DFT results

Q: What does r²SCAN give for Sc3Ni4Si4 in Immm?
A: The λ × mean-squared phonon energy is 216 meV² and the r2SCAN logarithmically averaged phonon energy ħω_log, with the spin-orbit coupling correction if any is 24.6 meV.

Q: What does r²SCAN give for NiPd3Si4 in P21/m?
A: The λ × mean-squared phonon energy is 188 meV² and the ω_log (r2SCAN) is 18.0 meV.

Q: What does r²SCAN give for SrNi2Si2N in I4/mmm?
A: The λ × mean-squared phonon energy is 266 meV² and the r2SCAN logarithmically averaged phonon energy ħω_log, with the spin-orbit coupling correction if any is 22.9 meV.

Task: estimate the Eliashberg theory (on r²SCAN's linear response, with PBEsol's spin-orbit correction) result for face-centered cubic platinum.
Answer: λ × mean-squared phonon energy 84.5 meV² and r2SCAN logarithmically averaged phonon energy ħω_log, with the spin-orbit coupling correction if any 10.2 meV

Q: What does r²SCAN give for TmPt7Sn2 in I4/mmm?
A: The λ × mean-squared phonon energy is 41.8 meV² and the ω_log (r2SCAN) is 10.0 meV.

Q: What does Eliashberg theory (on r²SCAN's linear response, with PBEsol's spin-orbit correction) give for CaTl3 in Pm-3m?
A: The λ × mean-squared phonon energy is 31 meV² and the r2SCAN logarithmically averaged phonon energy ħω_log, with the spin-orbit coupling correction if any is 5.5 meV.

Task: estimate the r²SCAN result for MoZn7 in Fm-3m.
Answer: λ × mean-squared phonon energy 91.3 meV² and r2SCAN logarithmically averaged phonon energy ħω_log, with the spin-orbit coupling correction if any 14.9 meV

Task: estimate the Eliashberg theory (on r²SCAN's linear response, with PBEsol's spin-orbit correction) result for Na3Tl in I4/mmm.
Answer: λ × mean-squared phonon energy 32.6 meV² and r2SCAN logarithmically averaged phonon energy ħω_log, with the spin-orbit coupling correction if any 5.1 meV

Task: estimate the r²SCAN result for Sc2SiSe in Cmcm.
Answer: λ × mean-squared phonon energy 178 meV² and r2SCAN logarithmically averaged phonon energy ħω_log, with the spin-orbit coupling correction if any 22.8 meV

Task: estimate the r²SCAN result for Mg2RhAg in P4/mmm.
Answer: λ × mean-squared phonon energy 70 meV² and r2SCAN logarithmically averaged phonon energy ħω_log, with the spin-orbit coupling correction if any 13.5 meV